Calculated properties

Compound & Symmetry & Method & Result \\
\hline
Mn3O5F & C2/m & HSE06 hybrid DFT & magnitude of the largest Mn magnetic moment within atomic spheres 3.15 μ_B; magnitude of the largest O magnetic moment within atomic spheres 0.10 μ_B \\
Hg3S2ICl & C2/m & r²SCAN+rVV10 & Hg 5d PDOS per atom integrated over occupied states 9.9; DOS-weighted average of E − E$_{VBM}$ over occupied Hg 5d states -6.18 eV; S 3p PDOS per atom integrated over occupied states 4.7; DOS-weighted average of E − E$_{VBM}$ over occupied S 3p states -2.70 eV; I 5p PDOS per atom integrated over occupied states 5.6; DOS-weighted average of E − E$_{VBM}$ over occupied I 5p states -1.22 eV \\